We ran SevenNet-l3i5 (machine-learned potential) on LaNi2PN in Cmcm and found that its G_VRH is 54.62 GPa, its aggregate Young's modulus Y (VRH) is 146.3 GPa, its ω_max(Γ) of the simulation cell is 508.1 1/cm, its Poisson's ratio from the Hill-averaged bulk and shear moduli is 0.340, its longitudinal wave velocity of the polycrystalline aggregate is 5.570 km/s and its polycrystalline transverse sound velocity is 2.745 km/s. We ran evGW0@r²SCAN on CGe2Si5 in I-42m and found that its theoretical minimum direct band gap is 0.915 eV. We ran r²SCAN+SOC on TaNbSi3C5 in P3m1 (remark: doubtful: the average over energy may be far from the value at the Fermi level itself, and can even change the other way) and found that its average DOS within approximately ±0.2 eV of the Fermi level is 0.310 states/eV per atom. We ran GGA-PBEsol on LiNbRhTl in F-43m and found that its stiffness matrix element C44 is 79.22 GPa, its Poisson's ratio from the Hill-averaged bulk and shear moduli is 0.330, its longitudinal wave velocity of the polycrystalline aggregate is 4.606 km/s, its polycrystalline transverse sound velocity is 2.318 km/s and its ΘD (elastic) is 308.8 K. We ran SCAN+rVV10 on Y6Al2C in Fm-3m and found that its V/N is 25.1 A^3/atom. When CdPdAu6 in I4/mmm is calculated with PET-OMat-S (machine-learned potential), the V/N is 17.8 A^3/atom. When SrLiCu2 in R-3m is calculated with GGA-PBEsol (remark: doubtful), the average DOS within approximately ±0.2 eV of the Fermi level is 0.361 states/eV per atom. When Co2IrAl3 in P4/mmm is calculated with MACE-MPA-0 (machine-learned potential), the G_VRH is 115.5 GPa, the aggregate Young's modulus Y (VRH) is 292.8 GPa, the stiffness matrix element C11 is 343.8 GPa, the stiffness matrix element C12 is 138.7 GPa, the stiffness matrix element C13 is 151.3 GPa and the stiffness matrix element C33 is 321.7 GPa. We ran GGA-PBEsol on MgB2C2 in I4/mcm and found that its electron effective mass is 0.27 m₀. When SbPSSe2 in Cm is calculated with r²SCAN+D3(BJ), the V/N is 25.2 A^3/atom. We ran HSE06 on oxide argyrodite Li6PO5Br and found that its theoretical minimum direct band gap is 6.965 eV. When Fe2In3 in P-3m1 is calculated with HSE06, the lowest q = 0 optical phonon frequency ν_opt (minus sign if imaginary) is 60.16 1/cm.